Simulation summary

Crystal & Symmetry & Functional & Remark & net spin moment [μ_B/atom] & experiment \\
\hline
SnMgAg$_{2}$S$_{4}$ & No. 121 & r²SCAN & - & 0.00 & - \\
AlBiSrBaO$_{6}$ & No. 216 & r²SCAN & - & 0.00 & - \\
CdCu$_{3}$Si$_{4}$O$_{12}$ & No. 204 & r2SCAN+U & the magnetic order is undecided & 0.15 & - \\
Sc$_{2}$Si$_{2}$O$_{7}$ & No. 96 & r2SCAN+rVV10 & - & 0.00 & - \\
Sc3AsSeS & P3m1 & r2SCAN+rVV10 & - & 0.00 & - \\
Zn$_{3}$HgO$_{4}$ & No. 31 & r²SCAN & - & 0.00 & - \\
Sc$_{4}$HO$_{3}$ & No. 221 & r²SCAN & - & 0.15 & - \\
TiYO$_{3}$ & No. 29 & r2SCAN+U & - & 0.00 & TiYO3 (phase not stated): saturation moment per atom 0.168 μB (single crystal, 4.2 K) \\
CdHgTe$_{2}$ & No. 160 & r²SCAN & - & 0.00 & - \\
Cu$_{3}$LaO$_{4}$ & No. 223 & r²SCAN & - & 0.00 & - \\
3R-GaAgO$_{2}$ & - & r2SCAN+rVV10 & - & 0.00 & - \\
sulvanite-type TaCu$_{3}$Te$_{4}$ & - & r²SCAN & - & 0.00 & - \\
ReNbCrBa$_{2}$KO$_{9}$ & No. 194 & r²SCAN & the magnetic order is undecided & 0.00 & - \\
YRe2SiC & Cmcm & r²SCAN & - & 0.00 & - \\
CaTl$_{4}$O$_{3}$ & No. 9 & r²SCAN & - & 0.00 & - \\
Chevrel phase Mo$_{6}$MgS$_{8}$ & - & r²SCAN & - & 0.00 & - \\
Ra$_{2}$BaCoO$_{6}$ & No. 15 & r2SCAN+U & - & 0.00 & - \\
WMgO$_{4}$ & No. 2 & r2SCAN+U & - & 0.00 & - \\
TaTiTlO$_{5}$ & No. 62 & HSE06+D3 & - & 0.00 & - \\
3R-MoTe$_{2}$ & - & vdW-DF-cx & - & 0.00 & - \\
Au$_{4}$SiSe$_{4}$ & No. 121 & r2SCAN+rVV10 & - & 0.00 & - \\
SnGeSi$_{4}$ & No. 166 & r²SCAN & - & 0.00 & - \\
HfPr$_{3}$As$_{2}$F$_{7}$ & No. 160 & r²SCAN & 4f moments left out & 0.00 & - \\
Sc3Pd7Au2 & Cmmm & r2SCAN+rVV10 & - & 0.00 & - \\